- perovskite BaZrO₃ with 1 Ba substituting for Zr and 1 O vacancy per 8 formula units, lowest-energy configuration found, zero stress, space group P1, pseudocubic axes with a ≤ b ≤ c: DFT-LDA (remark: the same calculation in r2SCAN+rVV10 missed its lab check; the cell is polar, so this may be a frozen ferroelectric's response) soft-mode wavenumber along a 229 cm-1, soft-mode frequency (E ∥ b) 199 cm-1, soft-mode wavenumber along c 194 cm-1, soft-mode share of the a-axis lattice permittivity 0.14, fraction of the b-axis ionic permittivity due to the soft mode 0.20, soft-mode fraction of the ionic dielectric constant along c 0.22
- anatase-type TiO₂ with Ti-site co-doping by 2 La and 1 W per 16 formula units, space group P1, fully optimized lattice, most stable atomic arrangement found, axes referred to ideal anatase with a ≤ b: r2SCAN+rVV10 (remark: this method missed its lab check; the cell is polar, so this may be a frozen ferroelectric's response) soft-mode wavenumber along a 235 cm-1, soft-mode frequency (E ∥ b) 240 cm-1, soft-mode wavenumber along c 288 cm-1, soft-mode share of the a-axis lattice permittivity 0.20, fraction of the b-axis ionic permittivity due to the soft mode 0.22, soft-mode fraction of the ionic dielectric constant along c 0.11
- anatase polymorph of TiO₂ with substitution of 1 Ti by V and 1 O by N in every 16 formula units, lowest-energy config. found, stress = 0, SG Pm, ideal anatase axes a ≤ b: r2SCAN+rVV10 (remark: this method missed its lab check) soft-mode wavenumber along a 247 cm-1, soft-mode frequency (E ∥ b) 245 cm-1, soft-mode wavenumber along c 339 cm-1, soft-mode share of the a-axis lattice permittivity 0.77, fraction of the b-axis ionic permittivity due to the soft mode 0.16, soft-mode fraction of the ionic dielectric constant along c 0.64
- 8-formula-unit perovskite CaTiO₃ cell containing 2 Bi in place of Ca and 1 vacant Ca site, most stable configuration found, stress-free, Pm symmetry, pseudocubic setting (a ≤ b ≤ c): DFT-LDA (remark: the same calculation in r2SCAN+rVV10 missed its lab check; the perovskite cell's tilts and polarity may come from its cation order; the cell is polar, so this may be a frozen ferroelectric's response) soft-mode wavenumber along a 83 cm-1, soft-mode frequency (E ∥ b) 100 cm-1, soft-mode wavenumber along c 92 cm-1, soft-mode share of the a-axis lattice permittivity 0.12, fraction of the b-axis ionic permittivity due to the soft mode 0.47, soft-mode fraction of the ionic dielectric constant along c 0.10
- 8-formula-unit CaTiO₃ perovskite supercell with 1 Bi substituted for Ca and 1 Sc for Ti, single quasirandom supercell with P1 symmetry at zero stress, pseudocubic axes a, b, c from shortest to longest: DFT (PBEsol) (remark: the same calculation in r2SCAN+rVV10 missed its lab check; the perovskite cell's tilts and polarity may come from its cation order; functionals disagree on how polar it is; the cell is polar, so this may be a frozen ferroelectric's response) soft-mode wavenumber along a 107 cm-1, soft-mode frequency (E ∥ b) 92 cm-1, soft-mode wavenumber along c 127 cm-1, soft-mode share of the a-axis lattice permittivity 0.48, fraction of the b-axis ionic permittivity due to the soft mode 0.16, soft-mode fraction of the ionic dielectric constant along c 0.22
- rock-salt CaO with 1 Sr for Ca in 16 formula units, stress-free, space group Im-3m, pseudocubic axes a ≤ b ≤ c: DFT-LDA (remark: the same calculation in r2SCAN+rVV10 missed its lab check) soft-mode wavenumber along a 271 cm-1, soft-mode frequency (E ∥ b) 271 cm-1, soft-mode wavenumber along c 271 cm-1, soft-mode share of the a-axis lattice permittivity 0.83, fraction of the b-axis ionic permittivity due to the soft mode 0.83, soft-mode fraction of the ionic dielectric constant along c 0.83
- 8-formula-unit BaTiO₃ perovskite supercell with 6 Nd substituted for Ba and 6 Al for Ti, one quasi-random cell, stress-free, space group Ama2, pseudocubic axes a ≤ b ≤ c: r2SCAN+rVV10 (remark: this method missed its lab check) soft-mode wavenumber along a 173 cm-1, soft-mode frequency (E ∥ b) 173 cm-1, soft-mode wavenumber along c 173 cm-1, soft-mode share of the a-axis lattice permittivity 0.37, fraction of the b-axis ionic permittivity due to the soft mode 0.21, soft-mode fraction of the ionic dielectric constant along c 0.21
- perovskite SrTiO₃/SrZrO₃ (110) superlattice, 2/2 superlattice, fully relaxed, space group Pc, pseudocubic axes with a ≤ b: DFT (PBEsol) (remark: the same calculation in r2SCAN+rVV10 missed its lab check; the cell is polar, so this may be a frozen ferroelectric's response; omits the quantum motion that keeps real SrTiO3 non-polar) soft-mode wavenumber along a 64 cm-1, soft-mode frequency (E ∥ b) 64 cm-1, soft-mode wavenumber along c 140 cm-1, soft-mode share of the a-axis lattice permittivity 0.15, fraction of the b-axis ionic permittivity due to the soft mode 0.15, soft-mode fraction of the ionic dielectric constant along c 0.14